First-principles data

Within r2SCAN+D4, RhPrI (P4/nmm, #129) (remark: 4f levels left out) is found to have a calculated bandgap energy of 0.00 eV.
The (101) surface of Ag2BeSiSe4 (I-4) was studied in r²SCAN, where its surface formation energy equals 0.36 J/m2.
Within r²SCAN, AlFeHf (Cmcm, #63) is found to have a charge-current spin polarization Pj (majority spin positive) of 0.00 %, a lowest Drude plasma frequency in any crystal direction of 1.76 eV, a ħω_p (largest principal component) of 2.30 eV, an electron mean free path–resistivity product λρ_0 of 31.7 10⁻¹⁶ Ω m², a minimum ρλ over the transport axes of 26.0 10⁻¹⁶ Ω m² and a resistivity times electron mean free path along the axis where the product is largest of 38.6 10⁻¹⁶ Ω m².
ZnCN2 (I-42d, #122) was studied in r²SCAN, where its r2SCAN high-frequency relative permittivity equals 3.46.
Within B3LYP, BiCd15Se16 (Im-3m) is found to have a calculated bandgap energy of 0.00 eV.
Sc3O4Br (Pmmn, #59) was studied in r²SCAN, where its shear elastic modulus equals 28 GPa and its Young's modulus equals 70 GPa.
Within r2SCAN+rVV10, Y6TeO12 (R-3) is found to have a net magnetization of 0.00 μB/atom.
GeSeS (P2_1/c, #14) was studied in DD-RSH-CAM with spin-orbit coupling, where its calculated DD-RSH-CAM minimum direct gap minus fundamental gap equals 0.34 eV.